Simulation summary

## α-cristobalite SiO₂ (101) with silanol number α_OH = 4.9 nm⁻² (single silanols), Mo atom (in C8H18MoN2; bonded to 2 N, and to O of the surface) of the adsorbed product of the step O-Mo(NtBu)2(NMe2)* + H → O-Mo(NtBu)2* + HNMe2 (earlier: Mo(NtBu)2(NMe2)2 binds at O-H and loses NMe2 as HNMe2), surface concentration Γ = 0.61 nm⁻²
HSE06 ΔSCF on r²SCAN+rVV10 geometries results
remark: not checked against measurements; the product may have lower forms; about the mean of a spin-split line; less sure for a transition metal in a compound
core-level Mo 3d5/2 binding-energy shift (relative to Mo bonded to 4 N in gaseous Mo(NtBu)2(NMe2)2): 0.42 eV